## SrRhSn (100) (space group P4/nmm), film 13.4 angstroms in thickness
DFT-r2SCAN results
workfunction: 3.1 eV

## CrIr4 (space group I4/m), (001) surface, 9.4 Å film
MS1 results
workfunction: 5.3 eV

## Co₅Ni (10-10) (space group P-62m), film 3.7 angstroms in thickness
DFT-PBEsol results
workfunction: 4.5 eV

## Sc3Ru3BP2 (space group P-62m), (10-10) surface, 16.9 Å film
r²SCAN+SOC results
workfunction: 3.6 eV

## BaMnAs₂O₈ (100) (space group C2/m), film 4.0 angstroms in thickness
PBEsol+SOC results
remark: not the ground state; doubtful
workfunction: 6.4 eV

## Y₂CuAl₃ (11-20) (space group P3m1), film 8.9 angstroms in thickness
BEEF-vdW results
workfunction: 4.1 eV

## Ti₃Rh (001) (space group Cmcm), film 8.8 angstroms in thickness
rev-vdW-DF2 results
workfunction: 4.4 eV

## Mo3Al2C (space group P4132), (001) surface, 6.8 Å film
rMS-RPBEl results
workfunction: 4.1 eV

## TaW5 (space group C2/m), (100) surface, 14.3 Å film
DFT-r2SCAN results
workfunction: 4.2 eV

## CuIn (space group I4/m), (100) surface, 4.7 Å film
DFT-PBEsol results
workfunction: 4.2 eV

## TaNbW₂ (110) (space group Fm-3m), film 11.3 angstroms in thickness
DFT-HSE06 results
workfunction: 4.9 eV

## Zr4TiC5 (space group I4/mmm), (110) surface, 9.2 Å film
r²SCAN+SOC results
workfunction: 4.0 eV

## Mo3Cr (space group P4/mmm), (110) surface, 4.3 Å film
HISS results
workfunction: 4.6 eV

## Fr₂TaCl₆ (111) (space group Fm-3m), film 12.0 angstroms in thickness
DFT-PBEsol results
workfunction: 3.2 eV

## Ti₅Zn₂Al (100) (space group I4/mmm), film 7.9 angstroms in thickness
DFT-HSE06 results
workfunction: 3.9 eV

## MgSc2Pd3 (space group P4/mmm), (101) surface, 9.3 Å film
DFT-r2SCAN results
workfunction: 3.4 eV

## ScZrRuAg (110) (space group P4mm), film 9.0 angstroms in thickness
DFT-PBEsol results
workfunction: 4.0 eV

## CaLa₂Pd₂ (100) (space group P4/mbm), film 11.9 angstroms in thickness
DFT-HSE06 results
workfunction: 2.7 eV

## Sc5Bi4Se, (001) film, about 15 Å thick (on the ordered crystal's own axes), with As for the outermost Bi
DFT (LDA) results
workfunction: 3.6 eV

## MoMn₂B₄ (100) (space group Immm), film 4.5 angstroms in thickness
DFT-r2SCAN results
workfunction: 5.0 eV

## YPd₂Sn, (110)-cut slab, thickness ≈ 7 Å, Ni substituted for the outermost Pd
rev-vdW-DF2 results
workfunction: 3.6 eV

## CaPdBi, (110)-cut slab, ca. 7 Å thick
DFT-HSE06 results
workfunction: 3.6 eV

## SrMgZn, (001) film, about 8 Å thick (on the ordered crystal's own axes), with Ca for the outermost Sr
LDA+U+SOC results
remark: doubtful
workfunction: 2.7 eV

## La₄Bi₂AsN₂ (010) (space group C2/m), film 4.2 angstroms in thickness
DFT-r2SCAN results
workfunction: 2.6 eV